Computed values

Tungsten on the silicon site in beta-silicon carbide (charge +2, no free-carrier scattering, 1e20 defects/cm³) was studied in HSE06 (partly with r2SCAN force constants) + T-matrix and Boltzmann transport (remark: the same calculation in r2SCAN missed its lab check on dopants that give free carriers; the defect's scattering is probably a little low; from a small supercell, whose images affect the defect strongly), where its lattice thermal conductivity (T = 300 K, boundary mean free path Λb = 20 nm) equals 29.3 W/mK, its lattice thermal conductivity (T = 300 K, boundary mean free path Λb = 100 nm) equals 59.8 W/mK and its lattice thermal conductivity (T = 300 K, boundary mean free path Λb = 1000 nm) equals 87.3 W/mK.